orthorhombic Ga2SbB2As5 [Imm2] was studied in DFT (PBEsol), where its E_f equals 0.05 eV/atom. monoclinic TaNbCN [C2] was studied in r2SCAN meta-GGA, where its E_f equals -0.96 eV/atom. Within HSE06 hybrid DFT, tetragonal TaV7 [I4/mmm] is found to have an E_f of 0.03 eV/atom. tetragonal BeHgSi2As4 [I-4] was studied in r2SCAN meta-GGA, where its E_f equals -0.13 eV/atom.